Calculated properties

We ran hybrid DFT (HSE06) on substitutional Ba on the Si site (Ba_Si) in zincblende SiC (charge +2, 4 unpaired electrons) and found that its isotropic on-site force constant of Ba is 13.6 eV/Å².